First-principles data

Formula & Case & Method & Remark & Result \\
\hline
H$_2$O* → OH* + H* on Ru(0001) precovered with 1.3 dmbd nm⁻² & 1.59 nm² cell, dmbd: 2,3-dimethylbutadiene & optB88-vdW//rev-vdW-DF2 & not checked against measurements & reaction energy with each species adsorbed separately -0.37 eV \\
reaction Zr(N(CH3)2)4* → Zr(N(CH3)2)3* + N(CH3)2* on Al-terminated D023-ZrAl3(110) & - & optB88-vdW//rev-vdW-DF2 & this method puts whole depositions too far uphill & reaction energy with each species adsorbed separately -1.04 eV \\
Si(CH$_3$)$_3$(OH)* fragmentation step giving Si(CH$_3$)$_2$(OH)* + CH$_3$* on an W(110) slab & - & r2SCAN+rVV10//rev-vdW-DF2 & not checked against measurements & reaction energy with each species adsorbed separately -1.29 eV \\
step from cyclo[C(CH$_2$CH$_3$)CH(O)CHCHCH]* and O* (initial state) to cyclo[C(CHCH$_3$)CH(O)CHCHCH]* and OH* (final state) on the Rh(100) facet & - & r2SCAN+rVV10//rev-vdW-DF2 & not checked against measurements & reaction energy with each species adsorbed separately -0.16 eV \\
the reaction SiHF2* → SiHF* + F* on Si-terminated ZrSi2(021) (axes c < a < b) & - & rev-vdW-DF2 & not checked against measurements & reaction energy with each species adsorbed separately 0.01 eV \\
(100)-oriented HfF$_4$ surface & ligand transfer F* + HCOOH → HCOO* + HF, which hands HCOO to a top Hf atom (originally bonded to 6 F), 1.52 nm² surface cell & rev-vdW-DF2//r2SCAN+rVV10 & not checked against measurements; the product has a lower form & ΔE (separated reactants → separated products) 0.19 eV; desorption energy of the volatile product 0.99 eV \\
the reaction CCHCHCHC* → CHCHC* + CHC* on Ir(100) & - & RPBE//rev-vdW-DF2 & not checked against measurements & reaction energy with each species adsorbed separately -0.06 eV \\
surface reaction MoOBr$_3$(a) → MoBr$_3$(a) + O(a) on the Si termination of hexagonal MoSi$_2$(10$\bar{1}$1) & - & rev-vdW-DF2 & this method puts whole depositions too far uphill; the surface itself rearranges & reaction energy with each species adsorbed separately -0.09 eV \\
surface step SiIN(C(CH$_3$)(NCH(CH$_3$)$_2$))(CH(CH$_3$)$_2$)* → I* + SiN(C(CH$_3$)(NCH(CH$_3$)$_2$))(CH(CH$_3$)$_2$)* on Ni/Si-terminated NiSi (010) (cell setting b < a < c) & - & rev-vdW-DF2 & not checked against measurements; the surface itself rearranges & reaction energy with each species adsorbed separately -0.66 eV \\
reaction Cu(CF2C(O)CHC(CF3)O)(cod)* → Cu(CF2C(O)CHC(CF3)O)* + cod* on Al/Cu-terminated η2-CuAl(001) (axes b < c < a) & cod: 1,5-cyclooctadiene & rev-vdW-DF2 & this method puts whole depositions too far uphill & reaction energy with each species adsorbed separately -0.40 eV \\
SiH$_2$Cl$_2$* → SiHCl$_2$* + H* over Ni-terminated δ-Ni$_2$Si(100) (axes b < a < c) in the presence of 5.7 Cl per nm² & surface cell area 1.05 nm² & RPBE//rev-vdW-DF2 & not checked against measurements; the layer rearranges into a higher form than its reference, and a lower one may exist & reaction energy with each species adsorbed separately -0.09 eV \\
the reaction CH4* → CH3* + H* on Co/Si-terminated CoSi(100) precovered with 6.8 CH3 per nm² & 1.17 nm² cell & optB88-vdW//rev-vdW-DF2 & not checked against measurements; the layer rearranges into a higher form than its reference, and a lower one may exist & reaction energy with each species adsorbed separately 0.89 eV \\
a-SiO$_2$ (4.1 OH/nm²) & reaction O-H* + O-La(C5H5)2* → (O)2La(C5H5)* + CpH (later ligand exchange; following O-H* + LaCp3 → O-La(C5H5)2* + CpH; the grafted La is bonded to one O and two OH of the surface), 1.45 nm² supercell & RPBE//r2SCAN+rVV10 & not checked against measurements; one patch of a glass that a learned potential made & reaction energy ΔE with the products at infinite separation -0.23 eV; reaction energy to the adsorbed products, before desorption -0.21 eV; E$_{des}$ of the gas-phase product -0.02 eV \\
silicon-rich hydrogenated amorphous silicon nitride (SiN:H) with 13% H (modelled as Si52N56H16) & reaction Si-H + HCl → Si-Cl + H2 of one molecule with one Si-H bond, at one 1.48 Å bond picked for a low transition state, with the attacked Si bonded to 1 H and 3 N, and the leaving H to 1 Si & r2SCAN+rVV10 & this method missed its lab check on reaction energies; the glass is a bond-switching model & reaction energy ΔE (from the isolated molecule and bare glass, byproduct released as gas, negative if favorable) -0.83 eV \\
the reaction CH3F* → CH3* + F* on Co(0001) & - & RPBE//rev-vdW-DF2 & not checked against measurements & reaction energy with each species adsorbed separately -0.73 eV \\
amorphous Na2Si2O5 & reaction Na-O + H2 → Na-H + H-O of one molecule with one Na-O bond, at one 2.24 Å bond picked as typical, with the attacked Na bonded to 5 O, and the leaving O to 1 Si and 3 Na at angles of 86°, 116° and 120° to the bond & r2SCAN on r2SCAN+rVV10 geometries & the same calculation in r2SCAN+rVV10 missed its lab check on reaction energies; a learned potential made the glass; other bonds change too; the search is unsure in glasses with a metal; the attacked bond doesn't fully break; includes a lasting rearrangement of the glass & overall reaction energy from the free gas molecule and guest-free glass to the product (negative if downhill) 1.56 eV \\
the reaction Al(iPr-amd)(C2H5)2* → Al(iPr-amd)(C2H5)* + C2H5* on Al/Cu-terminated θ-CuAl2(101) & iPr-amd: N,N'-diisopropylacetamidinate & optB88-vdW//rev-vdW-DF2 & this method puts whole depositions too far uphill & reaction energy with each species adsorbed separately -0.46 eV \\
the reaction H2* + Cl* → HCl* + H* on Si/Ti-terminated Ti5Si3(0001) & - & rev-vdW-DF2 & not checked against measurements; the program warned about an electronic state & reaction energy with each species adsorbed separately 1.39 eV \\
(0001) surface of β-Si$_3$N$_4$ covered with NH$_2$ (6.0 nm⁻²) and NH (6.0 nm⁻²) & reaction N-H* + N-InMe2* → (N)2InMe* + CH4 (later ligand exchange; following N-H* + InMe3 → N-InMe2* + CH4; the grafted In is bonded to one N and two NH2 of the surface), 1.50 nm² supercell & HSE06-D3(BJ)//r2SCAN+rVV10 with a ωB97M-V cluster correction & not checked against measurements & reaction energy ΔE with the products at infinite separation -0.17 eV; reaction energy to the adsorbed products, before desorption -0.31 eV; E$_{des}$ of the gas-phase product 0.14 eV \\
amorphous ZrO2 & reaction Zr-O + H2S → Zr-SH + H-O of one molecule with one Zr-O bond, lowest found in a search over such bonds & r2SCAN on r2SCAN+rVV10 geometries & the same calculation in r2SCAN+rVV10 missed its lab check on reaction energies; a learned potential made the glass; the search is unsure in glasses with a metal & overall reaction energy from the free gas molecule and guest-free glass to the product (negative if downhill) 0.73 eV \\
H atom transfer from adsorbed CH$_3$CCH to the Al-terminated NiAl(100) surface, leaving CH$_3$CC* & - & r2SCAN+rVV10//rev-vdW-DF2 & not checked against measurements & reaction energy with each species adsorbed separately 0.35 eV \\
the reaction iPr-dad* → CH3CH(CH3)NCHCNCH(CH3)CH3* + H* on Co/Si-terminated CoSi2(110) & iPr-dad: 1,4-diisopropyl-1,4-diazabutadiene & r2SCAN+rVV10//rev-vdW-DF2 & not checked against measurements & reaction energy with each species adsorbed separately -0.25 eV \\
fluorinated wurtzite ZnO(10-10), with 11.9 F per nm² & ligand transfer F* + SiF3Cl → Cl* + SiF4, which hands Cl to a top Zn atom (originally bonded to 4 F and 1 O), 1.34 nm² cell & rev-vdW-DF2//r2SCAN+rVV10 & not checked against measurements; other bonds change too; the product has a lower form; the surface is metastable, as it has a lower form & ΔE (separated reactants → separated products) -0.24 eV; desorption energy of the volatile product 0.36 eV \\
α-Al$_2$O$_3$(0001) slab with a fluorinated surface holding 15.3 F per nm² & ligand transfer F* + TiCl4 → Cl* + TiFCl3, which hands Cl to a top Al atom (originally bonded to 3 O and 3 F; already with 2 Cl in place of as many F), 1.37 nm² surface cell & HSE06-D3(BJ)//r2SCAN+rVV10 & not checked against measurements; a state may be metastable & reaction energy from the separated reactants to the separated products, in the surface's lowest form found 1.06 eV \\